Within LAK on r²SCAN geometries, an O atom (neighbours Ga at 1.82 Å (which has 3 O), Zn at 1.96 Å (4 O), In at 2.06 Å (4 O); 2.75 Å from the defect) at an O vacancy holding one H (charge 0; as H on metal; the missing O was bonded to 2 In and 1 Ga; nearest metals Ga at 1.8 Å, In at 2.2 Å, In at 2.4 Å, Ga at 3.3 Å and Zn at 3.3 Å) in InGaZnO₄ in a low-density amorphous state at 4.75 g/cm³ (remark: not checked against measurements; a learned potential made the glass; it may ionize in a larger cell; this form is never the stable one in HSE06) is found to have an isotropic hyperfine interaction constant of the ¹⁷O nucleus of -65.4 MHz, a ¹⁷O HFC tensor principal value of least magnitude of -59.2 MHz, a principal ¹⁷O hyperfine coupling constant of intermediate magnitude of -59.7 MHz and a principal value of A(¹⁷O) with the largest magnitude of -77.3 MHz.